Simulation summary

ordered In₀.₇₅Ga₀.₂₅Se₀.₅S₀.₅ (space group P3m1), -1.5% isotropic strain within the (0001) plane by PBE0@PBE => theoretical band gap E_g 2.07 eV